crystal; symmetry; system; functional; remark; result
Bi2S2Se; Immm; -; LDA; -; calculated band gap 0.68 eV
InZnSc6; P4/mmm; mercury dopant on a zinc site (Hg_Zn), 1-in-4 replacement; HSE06; -; density of states within about 0.4 eV of the Fermi level 1.109 states/eV per atom
AlW2NbN4; P3m1; (11-20)-oriented surface, 4.5 Å thin film; r2SCAN; -; surface energy 1.54 J/m²
Bi2CeLi3; P-3m1; (10-10)-oriented surface, 12.1 Å thin film; HSEsol; -; net moment 0.17 μB per atom
AuRh2La5; Fmmm; -; r2SCAN; -; "lattice constant a 11.22 Å; lattice constant b 11.25 Å; lattice constant c 14.11 Å"
ReOF2; -; bismuth dopant on a rhenium site (Bi_Re) in a sheet, 1-in-8 replacement; r2SCAN+rVV10; doubtful; ionization potential 7.01 eV
Zn3Mg2STe4; R3m; (11-20)-oriented surface, 8.6 Å thin film; LDA; -; ionization potential 5.52 eV
calcium tungstate; I41/amd; -; LAK; -; calculated band gap 5.12 eV